First-principles data

Q: What does LAK on r2SCAN geometries give for a Ga atom (bonded to 5 O at 1.83 to 2.34 Å) in amorphous In-Ga-Zn oxide (In:Ga:Zn = 1:3:2) (defect-free, quenched sample 4) (remark: such values missed their lab check; a learned potential made the glass)?
A: The ⁷¹Ga QCC (C_Q) is 22.7 MHz.

Q: What does r2SCAN+rVV10 give for one Xe atom in densified amorphous SiO2 (at one cell's lowest site, centred 2.68 Å from the nearest atom of the undisturbed glass, closest contact Xe to O 3.12 Å) (remark: not checked against measurements; the glass is a bond-switching model)?
A: The solution energy E_sol (gas-phase reference, negative = bound) is 0.15 eV and the zero-point correction to the dissolution energy is 0.01 eV.

Task: estimate the ωB97M-V//ωB97X-D3(BJ) result for the gas-phase dissociation Ge(OH)4⁺ → Ge(OH)3 + OH⁺ (remark: not checked against measurements).
Answer: dissociation energy at 0 K 6.46 eV

Q: What does r2SCAN+rVV10//rev-vdW-DF2 give for the reaction Mo(N(CH3)2)3* → Mo(N(CH3)2)2* + N(CH3)2* on Mo(110) (remark: this method puts whole depositions too far uphill)?
A: The reaction energy relative to isolated adsorbed species, without coadsorbate interactions is -0.87 eV.